Calculated properties

crystal, system, theory, remark, "initial-state B 1s core-level binding-energy shift relative to the perfect crystal (single atom 3.4 Å from the defect center, highest value among 3 inequivalent sites at that distance) [eV]", "initial-state B 1s core-level binding-energy shift relative to the perfect crystal (single atom 3.8 Å from the defect center, lower value of the 2 inequivalent sites at that distance) [eV]", "initial-state ΔE_B(B 1s) w.r.t. perfect crystal (one atom at r = 3.8 Å from defect center, higher-valued of 2 site types at this r) [eV]", initial-state B 1s core-level binding energy shift relative to the pristine crystal for an atom 3.9 Å from the defect center [eV]
h-BN, "complex formed by Al replacing B and C replacing B, at the measured lattice, charge +1", DFT-r2SCAN, "such values missed their lab check, which had only other elements", 1.43, 1.15, 1.39, 0.30